Simulation summary

Calculations on NiPtIr2 (space group I-4m2) with GGA-PBEsol yield an enthalpy of formation of 0.01 eV per atom.
With mBEEF, we obtain for Li2LaYCu4P4 (space group P-3m1) (1 + 1 superlattice) (remark: doubtful: it includes the strain energy of another functional's geometry) an enthalpy of formation of -0.87 eV per atom.
With LDA, we obtain for FeAlAgCuS4 (space group P2) ((2+2) SL) (remark: not the ground state; doubtful: it includes the strain energy of another functional's geometry) an enthalpy of formation of -0.55 eV per atom.
Calculations on NbGaO4 (space group P2/c) with MACE-MPA-0 (machine-learned potential) yield an enthalpy of formation of -2.42 eV per atom.
With r²SCAN, we obtain for Zr2Ta2FeCo (space group P422) (2 + 2 superlattice) an enthalpy of formation of -0.03 eV per atom.
With GGA-PBEsol, we obtain for TiVB2 (space group Pmc21) (2 + 2 superlattice) an enthalpy of formation of -0.89 eV per atom.
With RPA@PBEsol, we obtain for Fe2MnSi (space group P4/mmm) (remark: doubtful: it includes the strain energy of another functional's geometry) an enthalpy of formation of -0.19 eV per atom.
With rSCAN, we obtain for VCuAl (space group P4/nmm) (remark: doubtful: it includes the strain energy of another functional's geometry) an enthalpy of formation of -0.21 eV per atom.
With r²SCAN, we obtain for Lu2La2SiGeO (space group I4mm) ((1+1) SL) an enthalpy of formation of -1.53 eV per atom.
Calculations on Ag3Pt (space group Pm-3m) with vdW-DF2 (remark: doubtful: it includes the strain energy of another functional's geometry) yield an enthalpy of formation of 0.09 eV per atom.
Calculations on YMg2Si2 (space group I4/mmm) with PET-OMat-S (machine-learned potential) yield an enthalpy of formation of -0.37 eV per atom.
With r²SCAN, we obtain for Cu3PtMg2 (space group R-3m) an enthalpy of formation of -0.38 eV per atom.
With MS-PBEl, we obtain for KEuO2 (space group R-3m) an enthalpy of formation of -2.32 eV per atom.
With AM05, we obtain for Zn2CuLaSi (space group Imm2) (remark: doubtful: it includes the strain energy of another functional's geometry) an enthalpy of formation of -0.40 eV per atom.
Calculations on Cr3Si (space group Pm-3n) with r²SCAN yield an enthalpy of formation of -0.15 eV per atom. Measurements on it find a formation enthalpy of -33.7 kcal/mol, or -0.365 eV/atom (298 K).
With PET-OMat-S (machine-learned potential), we obtain for Pt2NiCo (space group Pmmm) ((3+3) SL) an enthalpy of formation of -0.10 eV per atom.
With optB88-vdW, we obtain for ordered Hg0.5Cd0.5Se (space group I-42d) (remark: doubtful: it includes the strain energy of another functional's geometry) an enthalpy of formation of -0.35 eV per atom.
Calculations on rock salt MgSe with GGA-PBEsol yield an enthalpy of formation of -1.26 eV per atom. When it is measured, the formation enthalpy is -272 kJ/mol (NaCl type (B1), 298 K).
With GGA-PBEsol, we obtain for AuCoCaSiGe (space group P-4m2) ((4+4) SL) an enthalpy of formation of -0.45 eV per atom.
With GGA-PBEsol, we obtain for IrFeRh6 (space group P-3m1) ((2+2) SL) an enthalpy of formation of -0.01 eV per atom.
With SevenNet-l3i5 (machine-learned potential), we obtain for ordered AlGaSe1.5S0.5Te (space group Cm) ((1+1) SL) an enthalpy of formation of -0.66 eV per atom.
Calculations on Hf2ScP (space group Cmcm) with r²SCAN yield an enthalpy of formation of -0.83 eV per atom.
Calculations on Ni6PdCoGe4 (space group P4mm) ((1+1) SL) with PET-OMat-S (machine-learned potential) yield an enthalpy of formation of -0.28 eV per atom.
With TPSS, we obtain for SrCuAlN (space group P4/nmm) (remark: doubtful: it includes the strain energy of another functional's geometry) an enthalpy of formation of -0.48 eV per atom.
With MACE-MPA-0 (machine-learned potential), we obtain for SnFeTaLi (space group F-43m) an enthalpy of formation of -0.16 eV per atom.
Calculations on GeSeS (space group Pc) ((1+1) SL) with vdW-DF-cx (remark: doubtful: it includes the strain energy of another functional's geometry) yield an enthalpy of formation of -0.28 eV per atom.
Calculations on PdIr2CoSi2Ge2 (space group Pm) ((1+1) SL) with SevenNet-l3i5 (machine-learned potential) yield an enthalpy of formation of -0.47 eV per atom.
With PET-OMAD-S (machine-learned potential), we obtain for AgCuRu2Mg4 (space group P4/mmm) ((2+2) SL) an enthalpy of formation of 0.00 eV per atom.
With HSE06, we obtain for Cr2MoTaC2 (space group Pm) an enthalpy of formation of 0.15 eV per atom.
Calculations on MoNbAs2 (space group C2) ((3+3) SL) with r²SCAN yield an enthalpy of formation of -0.51 eV per atom.
Calculations on stannite CdCu2GeS4 with PET-OMAD-S (machine-learned potential) yield an enthalpy of formation of -0.45 eV per atom.
With RPA@r2SCAN, we obtain for WC-type MoN (space group P-6m2) an enthalpy of formation of -0.29 eV per atom. When MoN (phase not stated) is measured, the formation enthalpy is -17 kcal/mol, or -0.369 eV/atom.